Simulation summary

transition-state theory on rev-vdW-DF2//r2SCAN+rVV10 run on clean (111) facet of Rh, reaction MoF6 → MoF5* + F*, A = 0.99 nm², P = 10 Pa (remark: this method missed its lab check on sticking probabilities; its electronic state is in doubt; r2SCAN+rVV10's magnetism here may be an artefact; the product can fall back, so it assumes a further step that takes 1 s) finished: log10 of the net rate per site in s⁻¹, ignoring competing reactions (150 °C) = -5.8, log10 of the net rate per site in s⁻¹, ignoring competing reactions (250 °C) = -7.0, log10 of the net rate per site in s⁻¹, ignoring competing reactions (350 °C) = -7.9, log10 of the net rate per site in s⁻¹, ignoring competing reactions (450 °C) = -8.4
transition-state theory on rev-vdW-DF2//r2SCAN+rVV10 run on bare Co(0001), reaction Ru(acac)2(CO)2 → C12H13O6Ru* + H* (by C-H scission; Ru(acac)2(CO)2 = bis(acetylacetonato)dicarbonylruthenium), 1.47 nm² cell, gas at 10 Pa (remark: this method missed its lab check on sticking probabilities; a higher saddle may lie on the way; an unconfirmed saddle; crowded by its periodic images; from a constrained structure, not a true saddle; the adsorbed molecule has a nearly broken bond) finished: log10 of the net rate per site in s⁻¹, ignoring competing reactions (150 °C) = 4.1, log10 of the net rate per site in s⁻¹, ignoring competing reactions (250 °C) = 4.1, log10 of the net rate per site in s⁻¹, ignoring competing reactions (350 °C) = 4.0, log10 of the net rate per site in s⁻¹, ignoring competing reactions (450 °C) = 4.0
transition-state theory on optB88-vdW//r2SCAN+rVV10 run on clean (110) facet of Mo, reaction Mo(CO)6 → Mo(CO)5* + CO* at a full inhibitor layer of 3-hexyne (bound by hexyne → C6H9* + ½ H2; 3.3 per nm²), A = 1.54 nm², P = 10 Pa (remark: not checked against measurements; an unconfirmed saddle; with estimated vibrations) finished: log10 of the net rate per site in s⁻¹, ignoring competing reactions (150 °C) = -20.1, log10 of the net rate per site in s⁻¹, ignoring competing reactions (250 °C) = -17.0, log10 of the net rate per site in s⁻¹, ignoring competing reactions (350 °C) = -14.8
transition-state theory on r2SCAN+rVV10 run on Mo native oxide, modeled as a-MoO3 with 4.1 OH/nm², reaction O-[C5H5N]* + MoO2Cl2 → O-MoOCl2(O[C5H5N])* at a full inhibitor layer of pyridine (bound by pyridine → C5H4N* + H*; 2.0 per nm²), less one molecule per cell,, A = 1.46 nm², P = 10 Pa (remark: not checked against measurements; a lower path may exist; a structure isn't fully relaxed; from a constrained structure, not a true saddle; its electronic state is in doubt; one patch of a glass that a learned potential made; the product can fall back, so it assumes a further step that takes 1 s; with estimated vibrations) finished: log10 of the net rate per site in s⁻¹, ignoring competing reactions (250 °C) = -12.8, log10 of the net rate per site in s⁻¹, ignoring competing reactions (400 °C) = -13.1, log10 of the net rate per site in s⁻¹, ignoring competing reactions (550 °C) = -13.3
transition-state theory on optB88-vdW//r2SCAN+rVV10 run on bare Cu(111), reaction [C6H6N]* + NiCp2 → C5H5* + [C6H6N]Ni(C5H5) (NiCp2 = bis(cyclopentadienyl)nickel) at a full inhibitor layer of aniline (bound by aniline → C6H6N* + ½ H2; 5.4 per nm²), less one molecule per cell,, 1.48 nm² cell, gas at 10 Pa (remark: not checked against measurements; a higher saddle may lie on the way; a lower path may exist; an inhibitor lifts off the surface, over an unknown barrier; from a constrained structure, not a true saddle; with estimated vibrations) finished: log10 of the net rate per site in s⁻¹, ignoring competing reactions (150 °C) = -30.4, log10 of the net rate per site in s⁻¹, ignoring competing reactions (250 °C) = -24.5, log10 of the net rate per site in s⁻¹, ignoring competing reactions (350 °C) = -20.5
transition-state theory on r2SCAN+rVV10 run on TiN(111), with a full layer of O in the places of the next N, and H on one O in three, carrying the product of O-H* + CoCp2 → O-Co(C5H5)* + CpH, reaction Co(C5H5)* + H2 → CoH* + CpH, 0.93 nm² cell, gas at 10 Pa (remark: not checked against measurements; the precursor's own reaction is doubtful; the reference surface isn't in its lowest form) finished: log10 of the net rate per site in s⁻¹, ignoring competing reactions (150 °C) = -12.6, log10 of the net rate per site in s⁻¹, ignoring competing reactions (250 °C) = -8.9, log10 of the net rate per site in s⁻¹, ignoring competing reactions (350 °C) = -6.3, log10 of the net rate per site in s⁻¹, ignoring competing reactions (450 °C) = -4.5
transition-state theory on r2SCAN+rVV10 run on amorphous Al2O3 with 7.2 OH per nm², carrying the product of Ru(chd)(CO)3 → Ru(chd)(CO)2* + CO, reaction Ru(chd)(CO)2* + H2 → Ru(chd)(CO)(H2)* + CO, 1.11 nm² cell, gas at 10 Pa (remark: not checked against measurements; one patch of a glass that a learned potential made; the ligand could probably leave far faster unaided; the slab has a lower form) finished: log10 of the net rate per site in s⁻¹, ignoring competing reactions (150 °C) = -16.5, log10 of the net rate per site in s⁻¹, ignoring competing reactions (250 °C) = -12.4, log10 of the net rate per site in s⁻¹, ignoring competing reactions (350 °C) = -9.6, log10 of the net rate per site in s⁻¹, ignoring competing reactions (450 °C) = -7.5
transition-state theory on rev-vdW-DF2//r2SCAN+rVV10 run on clean (110) facet of W, reaction [C7H5O2]* + Hf(NMe2)4 → NMe2* + [C7H5O2]Hf(NMe2)3* (Hf(NMe2)4 = tetrakis(dimethylamido)hafnium) at a full inhibitor layer of benzoic acid (bound by PhCOOH → C7H5O2* + ½ H2; 2.0 per nm²), A = 1.48 nm², P = 10 Pa (remark: not checked against measurements; with estimated vibrations) finished: log10 of the net rate per site in s⁻¹, ignoring competing reactions (150 °C) = -27.8, log10 of the net rate per site in s⁻¹, ignoring competing reactions (250 °C) = -23.8, log10 of the net rate per site in s⁻¹, ignoring competing reactions (350 °C) = -21.0
transition-state theory on HSE06-D3(BJ)//r2SCAN+rVV10 run on hydroxylated h-La2O3(0001) with 10.0 OH nm⁻², reaction HfCl4 → HfCl3* + Cl* at a full inhibitor layer of butanethiol (bound by BuSH + OH* → C4H9S* + H2O; 5.8 per nm²), less one molecule per cell,, A = 1.20 nm², P = 10 Pa (remark: not checked against measurements; from a constrained structure, not a true saddle; other bonds change too; the inhibitors move aside, over an unknown barrier; the product can fall back, so it assumes a further step that takes 1 s; the slab has a lower form; the surface has many forms, and lower ones may exist; the top may be a constrained point on the way into the layer; with estimated vibrations) finished: log10 of the net rate per site in s⁻¹, ignoring competing reactions (150 °C) = 2.0, log10 of the net rate per site in s⁻¹, ignoring competing reactions (250 °C) = 1.1, log10 of the net rate per site in s⁻¹, ignoring competing reactions (350 °C) = -0.2
transition-state theory on r2SCAN+rVV10 run on amorphous HfO2 with 6.7 OH per nm², carrying the product of O-H* + RuCpEt(CO)2 → O-RuEt(CO)2* + CpH, reaction RuEt(CO)2* + H2 → RuH(CO)2* + C2H6, A = 1.19 nm², P = 10 Pa (remark: not checked against measurements; one patch of a glass that a learned potential made; the precursor's own reaction is doubtful) finished: log10 of the net rate per site in s⁻¹, ignoring competing reactions (150 °C) = -2.7, log10 of the net rate per site in s⁻¹, ignoring competing reactions (250 °C) = -1.6, log10 of the net rate per site in s⁻¹, ignoring competing reactions (350 °C) = -0.9, log10 of the net rate per site in s⁻¹, ignoring competing reactions (450 °C) = -0.3
transition-state theory on rev-vdW-DF2//r2SCAN+rVV10 run on SiOCH model surface of methylated a-SiO2 (2.8 Si-CH3/nm², 1.4 OH/nm²), reaction O-H* + Si(NCO)4 → O-Si(NCO)3* + HNCO, A = 1.45 nm², P = 10 Pa (remark: this method missed its lab check on sticking probabilities; one patch of a glass that a learned potential made; the slab may have a lower form) finished: log10 of the net rate per site in s⁻¹, ignoring competing reactions (150 °C) = -9.6, log10 of the net rate per site in s⁻¹, ignoring competing reactions (250 °C) = -8.3, log10 of the net rate per site in s⁻¹, ignoring competing reactions (350 °C) = -7.4, log10 of the net rate per site in s⁻¹, ignoring competing reactions (450 °C) = -6.8
transition-state theory on optB88-vdW//r2SCAN+rVV10 run on a-InGaZnO4 with an OH site density of 6.9 sites/nm², reaction O-H* + RuO4 → O-RuO3(OH)*, A = 1.16 nm², P = 10 Pa (remark: r2SCAN+rVV10 missed its lab check on sticking probabilities; its electronic state is in doubt; one patch of a glass that a learned potential made; the product can fall back, so it assumes a further step that takes 1 s; the slab has a lower form; with estimated vibrations) finished: log10 of the net rate per site in s⁻¹, ignoring competing reactions (150 °C) = -13.1, log10 of the net rate per site in s⁻¹, ignoring competing reactions (250 °C) = -13.1, log10 of the net rate per site in s⁻¹, ignoring competing reactions (350 °C) = -13.0, log10 of the net rate per site in s⁻¹, ignoring competing reactions (450 °C) = -12.9